crystal, symmetry, case, functional, remark, result
Fe4Ni, R-3m, "(10-11) surface, 8.4 Å film", BEEF-vdW, -, electronic density of states near the Fermi level (within about 0.2 eV) 1.111 states/eV per atom; near-EF spin polarization -72.96 %; highest spin moment of any atom 2.877 Bohr magnetons
delta-TiH2, Fm-3m, -, r²SCAN, "doubtful: the average over energy may be far from the value at the Fermi level itself, and can even change the other way", electronic density of states near the Fermi level (within about 0.2 eV) 0.556 states/eV per atom
MgRh3In2 (10-10), No. 164, 7.7-Å-thick slab, DFT-LDA, -, electronic density of states near the Fermi level (within about 0.2 eV) 0.468 states/eV per atom
UAu2 (10-10), No. 191, 12.4-Å-thick slab, rVV10, not the ground state, electronic density of states near the Fermi level (within about 0.2 eV) 1.563 states/eV per atom; near-EF spin polarization 68.97 %; highest spin moment of any atom 2.499 Bohr magnetons
WReS4, No. 59, "two-dimensional structure, thickness of 3 layers", r²SCAN, -, electronic density of states near the Fermi level (within about 0.2 eV) 0.454 states/eV per atom
MgRu2Al3, -, "(110)-cut slab, thickness ≈ 9 Å, indices referred to the ordered cell", DFT-LDA, -, electronic density of states near the Fermi level (within about 0.2 eV) 0.549 states/eV per atom
Ti2Ge (101), No. 140, 7.8-Å-thick slab, DFT-LDA, -, electronic density of states near the Fermi level (within about 0.2 eV) 1.003 states/eV per atom
Sc2As, P4/nmm, -, vdW-DF-cx, -, electronic density of states near the Fermi level (within about 0.2 eV) 0.791 states/eV per atom
Sc3AsTe2, C2/c, "(010) surface, 18.0 Å film", r2SCAN+SOC, -, electronic density of states near the Fermi level (within about 0.2 eV) 0.657 states/eV per atom
Mn2Fe5Co (100), No. 107, 5.9-Å-thick slab, HSE, -, electronic density of states near the Fermi level (within about 0.2 eV) 0.309 states/eV per atom; near-EF spin polarization -35.82 %; highest spin moment of any atom 3.868 Bohr magnetons
Mg4PtCu, No. 97, -, v2-sregTM, -, electronic density of states near the Fermi level (within about 0.2 eV) 0.439 states/eV per atom
SrPtAs, P-6m2, "(11-20) surface, 10.6 Å film", HSEsol, -, electronic density of states near the Fermi level (within about 0.2 eV) 0.305 states/eV per atom
PoSe3 (001), No. 229, 17.6-Å-thick slab, HSE, -, electronic density of states near the Fermi level (within about 0.2 eV) 0.474 states/eV per atom
La2PdGa (110), No. 123, 10.3-Å-thick slab, HSE, doubtful, electronic density of states near the Fermi level (within about 0.2 eV) 0.594 states/eV per atom
Nb2WTiC4 (11-20), No. 160, 6.2-Å-thick slab, GGA-PBEsol, -, electronic density of states near the Fermi level (within about 0.2 eV) 0.488 states/eV per atom
Sr2Sb2Te (101), No. 139, 12.5-Å-thick slab, GGA-PBEsol, doubtful, electronic density of states near the Fermi level (within about 0.2 eV) 0.116 states/eV per atom
SrSn5 (010), No. 71, 6.9-Å-thick slab, GGA-PBEsol, doubtful, electronic density of states near the Fermi level (within about 0.2 eV) 0.639 states/eV per atom
Ti3Ga (111), No. 221, 13.7-Å-thick slab, HISS, -, electronic density of states near the Fermi level (within about 0.2 eV) 0.839 states/eV per atom
PtAg5, P-62m, "(10-10) surface, 12.8 Å film", r²SCAN, -, electronic density of states near the Fermi level (within about 0.2 eV) 0.276 states/eV per atom
Zr2NbAg, -, "(110) film, about 7 Å thick", r²SCAN, -, electronic density of states near the Fermi level (within about 0.2 eV) 1.354 states/eV per atom
WAl (001), No. 227, 10.9-Å-thick slab, r²SCAN, doubtful, electronic density of states near the Fermi level (within about 0.2 eV) 0.542 states/eV per atom
Cu3Nb2O8 (001), No. 2, 17.3-Å-thick slab, GGA-PBEsol, not the ground state, electronic density of states near the Fermi level (within about 0.2 eV) 0.205 states/eV per atom; near-EF spin polarization 22.32 %; highest spin moment of any atom 0.575 Bohr magnetons
LaPt, -, "(110)-cut slab, around 13 Å in thickness", HSE, -, electronic density of states near the Fermi level (within about 0.2 eV) 0.476 states/eV per atom
1T-tantalum ditelluride, No. 164, "two-dimensional structure, thickness of 2 layers", DFT-LDA, -, electronic density of states near the Fermi level (within about 0.2 eV) 0.611 states/eV per atom